Relaxed structures from a DFT study of these cases:
- interstitial N in Al3Ta (I4/mmm)
- interstitial N next to a vacancy of Ta in Al3Ta (I4/mmm)
- interstitial N next to a vacancy of Al in Al3Ta (I4/mmm)

They can include metastable forms and reference structures, such as a clean host or a free molecule. Learned potentials proposed many of the starting structures, and made any amorphous part.

A periodic cell (Al191NTa64), relaxed in r2SCAN:
256
Lattice="0 0 -17.0105 15.3416 0 -8.5053 0 -15.3416 -8.5053" pbc="T T T"
Ta 13.424 -13.442 -29.803
Al 11.508 -11.509 -29.768
Al 15.34 -11.509 -29.768
Al 15.34 -7.668 -29.761
Al 7.67 -13.424 -27.641
Al 11.507 -13.429 -27.648
Al 9.59 -11.508 -27.642
Al 13.424 -11.511 -27.646
Al 11.508 -9.589 -27.641
Al 15.339 -9.589 -27.641
Al 13.424 -7.667 -27.638
Al 15.336 -5.746 -27.634
Ta 0.084 -15.317 -25.516
Al 1.955 -13.393 -25.516
Al 5.756 -13.422 -25.516
Al 9.591 -13.427 -25.516
Al 13.424 -13.428 -25.516
Ta 7.674 -11.506 -25.516
Ta 11.509 -11.514 -25.516
Ta 15.339 -11.514 -25.516
Al 9.594 -9.589 -25.516
Al 13.424 -9.59 -25.516
Ta 7.672 -7.674 -25.516
Ta 11.512 -7.675 -25.516
Ta 15.336 -7.675 -25.516
Al 9.587 -5.759 -25.516
Al 13.424 -5.716 -25.516
Al 13.424 -3.788 -23.476
Al 0.031 -13.416 -23.386
Al 3.846 -13.417 -23.387
Al 7.67 -13.424 -23.391
Al 11.507 -13.429 -23.383
Al 1.927 -11.495 -23.389
Al 5.757 -11.501 -23.389
Al 9.59 -11.508 -23.389
Al 13.424 -11.511 -23.386
Al 3.839 -9.583 -23.388
Al 7.675 -9.586 -23.39
Al 11.508 -9.589 -23.391
Al 15.339 -9.589 -23.391
Al 5.753 -7.672 -23.389
Al 9.594 -7.67 -23.39
Al 13.424 -7.667 -23.393
Al 7.665 -5.76 -23.389
Al 11.512 -5.746 -23.398
Al 15.336 -5.746 -23.398
Al 9.574 -3.852 -23.395
Al 11.47 -1.941 -23.425
Al 13.424 -0.066 -23.407
Ta 1.922 -13.422 -21.263
Ta 5.753 -13.421 -21.263
Ta 9.584 -13.422 -21.263
Al 3.837 -11.503 -21.259
Al 7.669 -11.503 -21.267
Al 11.508 -11.509 -21.263
Al 15.34 -11.509 -21.263
Ta 1.916 -9.59 -21.263
Ta 5.753 -9.586 -21.263
Ta 9.591 -9.59 -21.263
Ta 13.424 -9.59 -21.262
Al 3.834 -7.672 -21.263
Al 7.673 -7.672 -21.264
Al 11.508 -7.668 -21.27
Al 15.34 -7.668 -21.27
Ta 5.753 -5.758 -21.263
Ta 9.587 -5.755 -21.261
Ta 13.424 -5.749 -21.267
Al 3.838 -3.841 -21.263
Al 7.669 -3.841 -21.263
Al 11.51 -3.832 -21.295
Al 15.338 -3.832 -21.295
Ta 5.753 -1.921 -21.263
Ta 9.581 -1.921 -21.263
Ta 13.424 -1.904 -21.306
Al 7.665 -0.001 -21.259
Al 11.491 -0.007 -21.276
Ta 13.424 -13.442 -21.229
Al -0.001 -13.429 -19.143
Al 3.836 -13.424 -19.136
Al 7.66 -13.417 -19.14
Al 11.475 -13.416 -19.14
Al 1.916 -11.508 -19.137
Al 5.749 -11.501 -19.137
Al 9.579 -11.495 -19.138
Al 13.424 -11.497 -19.138
Al 3.832 -9.586 -19.136
Al 7.667 -9.583 -19.138
Al 11.505 -9.584 -19.138
Al 1.913 -7.67 -19.136
Al 5.753 -7.672 -19.137
Al 9.591 -7.668 -19.138
Al 13.424 -7.666 -19.14
Al 3.841 -5.76 -19.137
Al 7.674 -5.755 -19.137
Al 11.509 -5.749 -19.143
Al 15.339 -5.749 -19.143
Al 1.932 -3.852 -19.131
Al 5.757 -3.842 -19.137
Al 9.591 -3.837 -19.141
Al 13.424 -3.834 -19.149
Al 3.845 -1.928 -19.138
Al 7.671 -1.922 -19.136
Al 11.506 -1.921 -19.146
Al 5.753 -0.002 -19.136
Al 9.588 -0.003 -19.138
Al 13.424 -0.006 -19.147
Ta 11.423 -15.317 -17.011
N 13.424 -15.333 -17.011
Al 1.916 -13.427 -17.011
Al 5.75 -13.422 -17.011
Al 9.551 -13.393 -17.011
Al 13.424 -13.354 -17.011
Ta 3.832 -11.506 -17.011
Ta 7.659 -11.494 -17.011
Ta 11.496 -11.497 -17.011
Al 1.913 -9.589 -17.011
Al 5.748 -9.584 -17.011
Al 9.584 -9.579 -17.011
Al 13.424 -9.588 -17.011
Ta 3.835 -7.674 -17.011
Ta 7.671 -7.67 -17.011
Ta 11.508 -7.671 -17.011
Al 1.919 -5.759 -17.011
Al 5.757 -5.758 -17.011
Al 9.593 -5.751 -17.011
Al 13.424 -5.751 -17.011
Ta 0.045 -3.867 -17.011
Ta 3.853 -3.844 -17.011
Ta 7.675 -3.837 -17.011
Ta 11.51 -3.832 -17.011
Ta 15.338 -3.832 -17.011
Al 1.926 -1.95 -17.011
Al 5.757 -1.923 -17.011
Al 9.591 -1.919 -17.011
Al 13.424 -1.92 -17.011
Ta 3.835 -0.006 -17.011
Ta 7.669 -0.001 -17.011
Ta 11.51 -0.002 -17.011
Ta 15.337 -0.002 -17.011
Al -0.001 -13.429 -14.878
Al 3.836 -13.424 -14.885
Al 7.66 -13.417 -14.881
Al 11.475 -13.416 -14.881
Al 1.916 -11.508 -14.884
Al 5.749 -11.501 -14.884
Al 9.579 -11.495 -14.883
Al 13.424 -11.497 -14.883
Al 3.832 -9.586 -14.885
Al 7.667 -9.583 -14.883
Al 11.505 -9.584 -14.883
Al 1.913 -7.67 -14.885
Al 5.753 -7.672 -14.884
Al 9.591 -7.668 -14.883
Al 13.424 -7.666 -14.881
Al 3.841 -5.76 -14.884
Al 7.674 -5.755 -14.884
Al 11.509 -5.749 -14.878
Al 15.339 -5.749 -14.878
Al 1.932 -3.852 -14.89
Al 5.757 -3.842 -14.884
Al 9.591 -3.837 -14.88
Al 13.424 -3.834 -14.872
Al 0.036 -1.941 -14.92
Al 3.845 -1.928 -14.883
Al 7.671 -1.922 -14.885
Al 11.506 -1.921 -14.875
Al 1.95 -0.002 -14.873
Al 5.753 -0.002 -14.885
Al 9.588 -0.003 -14.883
Al 13.424 -0.006 -14.874
Ta 1.922 -13.422 -12.758
Ta 5.753 -13.421 -12.758
Ta 9.584 -13.422 -12.758
Al 3.837 -11.503 -12.762
Al 7.669 -11.503 -12.754
Ta 1.916 -9.59 -12.758
Ta 5.753 -9.586 -12.758
Ta 9.591 -9.59 -12.758
Ta 13.424 -9.59 -12.759
Al 3.834 -7.672 -12.758
Al 7.673 -7.672 -12.757
Al 11.508 -7.668 -12.751
Ta 1.919 -5.755 -12.756
Ta 5.753 -5.758 -12.758
Ta 9.587 -5.755 -12.76
Ta 13.424 -5.749 -12.754
Al 3.838 -3.841 -12.758
Al 7.669 -3.841 -12.758
Ta 1.926 -1.921 -12.758
Ta 5.753 -1.921 -12.758
Ta 9.581 -1.921 -12.758
Al 0.015 -0.007 -12.771
Al 3.841 -0.001 -12.754
Al 7.665 -0.001 -12.762
Al 11.51 -3.832 -12.726
Al 15.338 -3.832 -12.726
Ta 13.424 -1.904 -12.715
Al 11.491 -0.007 -12.745
Al 0.031 -13.416 -10.635
Al 3.846 -13.417 -10.634
Al 1.927 -11.495 -10.632
Al 5.757 -11.501 -10.632
Al 0.002 -9.584 -10.633
Al 3.839 -9.583 -10.633
Al 7.675 -9.586 -10.631
Al 1.915 -7.668 -10.633
Al 5.753 -7.672 -10.632
Al 9.594 -7.67 -10.631
Al 3.832 -5.755 -10.632
Al 7.665 -5.76 -10.632
Al 11.512 -5.746 -10.623
Al 9.574 -3.852 -10.626
Al 1.915 -3.837 -10.636
Al 5.749 -3.842 -10.632
Al 0 -1.921 -10.64
Al 3.835 -1.922 -10.631
Al 7.661 -1.928 -10.633
Al 11.47 -1.941 -10.596
Al 13.424 -0.066 -10.614
Al 1.919 -0.003 -10.633
Al 5.753 -0.002 -10.631
Al 9.556 -0.002 -10.643
Al 13.424 -3.788 -10.545
Ta 0.01 -11.497 -8.505
Ta 3.847 -11.494 -8.505
Al 1.922 -9.579 -8.505
Al 5.759 -9.584 -8.505
Ta -0.001 -7.671 -8.505
Ta 3.835 -7.67 -8.505
Al 1.913 -5.751 -8.505
Al 5.749 -5.758 -8.505
Ta 11.461 -3.867 -8.505
Ta 3.831 -3.837 -8.505
Ta 7.654 -3.844 -8.505
Al 9.58 -1.95 -8.505
Al 1.916 -1.919 -8.505
Al 5.749 -1.923 -8.505
Ta 3.837 -0.001 -8.505
Ta 7.671 -0.006 -8.505
Al 0.002 -9.584 -6.377
Al 1.915 -7.668 -6.377
Al 3.832 -5.755 -6.379
Al 1.915 -3.837 -6.375
Al 5.749 -3.842 -6.379
Al 0 -1.921 -6.37
Al 3.835 -1.922 -6.38
Al 7.661 -1.928 -6.378
Al 1.919 -0.003 -6.378
Al 5.753 -0.002 -6.379
Al 9.556 -0.002 -6.367
Ta 1.919 -5.755 -4.254
Ta 1.926 -1.921 -4.252
Al 3.841 -0.001 -4.257
Al 0.015 -0.007 -4.24
Al 0.036 -1.941 -2.09
Al 1.95 -0.002 -2.138

A periodic cell (Al191NTa64), relaxed in r2SCAN:
256
Lattice="0 0 -17.0105 15.3416 0 -8.5053 0 -15.3416 -8.5053" pbc="T T T"
Al 13.415 -15.297 -31.891
Ta 13.417 -13.411 -29.762
Al 13.425 -15.34 -27.643
Al 7.669 -13.428 -27.643
Al 11.505 -13.424 -27.642
Al 9.585 -11.509 -27.642
Al 13.421 -11.506 -27.64
Al 11.499 -9.591 -27.642
Al 13.417 -7.684 -27.646
Al 5.748 -13.428 -25.521
Al 9.586 -13.428 -25.516
Al 13.425 -13.427 -25.507
Ta 7.669 -11.509 -25.517
Ta 11.502 -11.51 -25.515
Al 9.582 -9.595 -25.517
Al 13.419 -9.596 -25.515
Ta 11.493 -7.686 -25.516
Al 13.397 -5.795 -25.525
Ta 11.522 -3.83 -25.516
Al 1.927 -15.297 -23.385
Al 0 -13.386 -23.373
Al 3.844 -13.412 -23.391
Al 7.666 -13.429 -23.391
Al 11.507 -13.427 -23.39
Al 1.927 -11.49 -23.386
Al 5.757 -11.502 -23.39
Al 9.585 -11.512 -23.39
Al 13.426 -11.511 -23.389
Al 3.842 -9.581 -23.389
Al 7.671 -9.589 -23.389
Al 11.5 -9.596 -23.389
Al 5.756 -7.665 -23.39
Al 9.585 -7.675 -23.39
Al 13.415 -7.687 -23.386
Al 11.498 -5.765 -23.391
Al 7.676 -5.748 -23.391
Al 13.415 -3.88 -23.385
Al 9.6 -3.829 -23.392
Al 11.538 -1.918 -23.411
Al 0 -15.318 -21.259
Al 11.506 -15.338 -21.266
Ta 1.924 -13.411 -21.257
Ta 5.752 -13.425 -21.264
Ta 9.586 -13.426 -21.264
Ta 13.427 -13.421 -21.267
Al 0 -11.497 -21.259
Al 3.841 -11.501 -21.26
Al 7.67 -11.509 -21.263
Al 11.504 -11.51 -21.263
Ta 1.922 -9.586 -21.262
Ta 5.757 -9.586 -21.263
Ta 9.584 -9.591 -21.263
Ta 13.419 -9.591 -21.262
Al 0 -7.672 -21.261
Al 3.837 -7.667 -21.263
Al 7.671 -7.668 -21.263
Al 11.5 -7.676 -21.26
Ta 5.756 -5.751 -21.264
Ta 9.59 -5.752 -21.264
Ta 13.417 -5.766 -21.257
Al 7.674 -3.834 -21.265
Al 11.511 -3.834 -21.269
Ta 9.593 -1.918 -21.265
Ta 13.439 -1.918 -21.288
Al 11.511 -0.001 -21.269
Al 13.469 -15.339 -19.155
Al 1.873 -3.838 -19.155
Al 3.825 -1.918 -19.16
Al 1.917 -15.34 -19.138
Al 0 -13.42 -19.132
Al 3.836 -13.424 -19.137
Al 7.673 -13.428 -19.138
Al 11.517 -13.434 -19.138
Al 1.921 -11.506 -19.135
Al 5.756 -11.509 -19.137
Al 9.589 -11.509 -19.138
Al 13.417 -11.493 -19.14
Al 0 -9.591 -19.134
Al 3.842 -9.591 -19.137
Al 7.671 -9.589 -19.138
Al 11.499 -9.586 -19.137
Al 1.924 -7.684 -19.14
Al 5.752 -7.668 -19.138
Al 9.585 -7.668 -19.137
Al 13.421 -7.671 -19.135
Al 0 -5.773 -19.134
Al 11.505 -5.753 -19.137
Al 3.824 -5.743 -19.138
Al 7.669 -5.749 -19.138
Al 5.749 -3.834 -19.137
Al 9.591 -3.834 -19.138
Al 13.425 -3.837 -19.138
Al 7.67 -1.918 -19.138
Al 11.509 -1.918 -19.139
Al 5.749 -0.001 -19.137
Al 9.591 -0.002 -19.138
Al 1.886 -1.918 -17.235
Al 1.917 -13.427 -17.002
Al 5.756 -13.428 -17.011
Al 9.593 -13.428 -17.015
Al 13.397 -13.382 -17.019
Ta 0 -11.507 -17.011
Ta 3.839 -11.51 -17.01
Ta 7.673 -11.509 -17.011
Ta 11.493 -11.491 -17.011
Al 1.923 -9.596 -17.009
Al 5.76 -9.595 -17.011
Al 9.582 -9.582 -17.011
Al 13.419 -9.581 -17.009
Ta 0 -7.693 -17.008
Ta 3.848 -7.686 -17.011
Ta 7.669 -7.668 -17.011
Ta 11.502 -7.667 -17.01
Al 1.945 -5.795 -17.019
Al 13.425 -5.75 -17.002
Al 5.748 -5.749 -17.015
Al 9.586 -5.749 -17.011
Ta 0 -3.977 -16.963
Ta 3.819 -3.83 -17.01
Ta 7.666 -3.832 -17.012
Ta 11.506 -3.835 -17.015
Al 5.737 -1.918 -17.016
Al 9.588 -1.918 -17.008
Al 13.425 -1.918 -17
Ta 3.819 -0.006 -17.01
Ta 7.666 -0.004 -17.012
Ta 11.506 0 -17.015
N 0 -1.918 -16.896
Al 0 -13.435 -14.875
Al 3.835 -13.427 -14.884
Al 7.676 -13.429 -14.886
Al 11.498 -13.412 -14.886
Al 1.916 -11.511 -14.884
Al 5.756 -11.512 -14.885
Al 9.585 -11.502 -14.885
Al 13.415 -11.49 -14.881
Al 0 -9.594 -14.884
Al 3.842 -9.596 -14.883
Al 7.671 -9.589 -14.884
Al 11.5 -9.581 -14.883
Al 1.927 -7.687 -14.881
Al 5.757 -7.675 -14.885
Al 9.585 -7.665 -14.885
Al 13.426 -7.666 -14.884
Al 0 -5.791 -14.867
Al 3.844 -5.765 -14.886
Al 7.666 -5.748 -14.886
Al 11.507 -5.75 -14.884
Al 1.927 -3.88 -14.88
Al 5.742 -3.829 -14.887
Al 9.587 -3.833 -14.886
Al 13.43 -3.827 -14.872
Al 3.804 -1.918 -14.906
Al 7.665 -1.918 -14.886
Al 11.51 -1.918 -14.882
Al 5.742 -0.007 -14.887
Al 9.587 -0.002 -14.886
Al 13.43 -0.008 -14.872
Al 0 -1.918 -14.838
Al 3.836 -15.338 -12.761
Ta 1.914 -13.421 -12.762
Ta 5.756 -13.426 -12.759
Ta 9.59 -13.425 -12.759
Al 0 -11.506 -12.756
Al 3.837 -11.51 -12.758
Al 7.671 -11.509 -12.758
Al 11.5 -11.501 -12.754
Ta 1.922 -9.591 -12.757
Ta 5.757 -9.591 -12.758
Ta 9.584 -9.586 -12.758
Ta 13.419 -9.586 -12.757
Al 0 -7.68 -12.754
Al 3.841 -7.676 -12.754
Al 7.67 -7.668 -12.758
Al 11.504 -7.667 -12.758
Ta 1.924 -5.766 -12.752
Ta 5.752 -5.752 -12.759
Ta 9.586 -5.751 -12.759
Ta 13.427 -5.756 -12.762
Al 0 -3.859 -12.754
Al 3.83 -3.834 -12.764
Al 7.668 -3.834 -12.759
Al 11.506 -3.839 -12.761
Ta 1.902 -1.918 -12.783
Ta 5.748 -1.918 -12.76
Ta 9.585 -1.918 -12.759
Ta 13.395 -1.918 -12.766
Al 3.83 -0.001 -12.764
Al 7.668 -0.002 -12.759
Al 1.873 -15.339 -10.65
Al 13.469 -3.838 -10.65
Al 11.517 -1.918 -10.655
Al 0 -13.404 -10.629
Al 3.824 -13.434 -10.633
Al 1.924 -11.493 -10.635
Al 5.752 -11.509 -10.633
Al 0 -9.586 -10.629
Al 3.842 -9.586 -10.632
Al 7.671 -9.589 -10.633
Al 1.921 -7.671 -10.629
Al 5.756 -7.668 -10.632
Al 9.589 -7.668 -10.633
Al 0 -5.757 -10.627
Al 3.836 -5.753 -10.631
Al 7.673 -5.749 -10.632
Al 11.517 -5.743 -10.633
Al 1.917 -3.837 -10.632
Al 5.751 -3.834 -10.633
Al 9.592 -3.834 -10.632
Al 0 -1.918 -10.632
Al 3.833 -1.918 -10.634
Al 7.672 -1.918 -10.633
Al 5.751 -0.002 -10.633
Al 9.592 -0.001 -10.632
Al 13.456 -1.918 -8.73
Ta 0 -15.2 -8.458
Al 1.945 -13.382 -8.514
Ta 0 -11.484 -8.502
Ta 3.848 -11.491 -8.505
Al 1.923 -9.581 -8.504
Al 5.76 -9.582 -8.506
Ta 0 -7.67 -8.506
Ta 3.839 -7.667 -8.505
Ta 7.673 -7.668 -8.506
Al 1.917 -5.75 -8.497
Al 5.756 -5.749 -8.506
Al 9.593 -5.749 -8.51
Ta 0 -3.833 -8.509
Ta 3.835 -3.835 -8.51
Ta 7.676 -3.832 -8.506
Al 1.917 -1.918 -8.495
Al 5.754 -1.918 -8.503
Al 9.605 -1.918 -8.511
Ta 0 -0.003 -8.509
Ta 3.835 0 -8.51
Ta 7.676 -0.004 -8.506
Ta 11.522 -0.006 -8.505
Al 0 -9.583 -6.378
Al 1.916 -7.666 -6.378
Al 0 -5.742 -6.37
Al 3.835 -5.75 -6.379
Al 1.912 -3.827 -6.367
Al 5.754 -3.833 -6.381
Al 0 -1.918 -6.352
Al 3.832 -1.918 -6.377
Al 7.676 -1.918 -6.381
Al 1.912 -0.008 -6.367
Al 5.754 -0.002 -6.381
Al 9.6 -0.007 -6.382
Ta 1.914 -5.756 -4.257
Al 3.836 -3.839 -4.256
Ta 1.947 -1.918 -4.261
Ta 5.757 -1.918 -4.254
Al 7.674 -0.002 -4.254
Al 0 -3.794 -4.159
Al 0 -0.042 -4.159
